First-principles data

[PBEsol+D3(BJ)] MgZnSe₂ (P3m1), under biaxial strain of -1.6% in the (0001) plane: lowest zone-center optical phonon frequency (negative if imaginary) = 51.04 1/cm
[MACE-MPA-0+D3(BJ) (machine-learned potential)] Sn₂GeSe₆ (P3̄1m), under biaxial strain of +1.2% in the (0001) plane: lowest zone-center optical phonon frequency (negative if imaginary) = 44.45 1/cm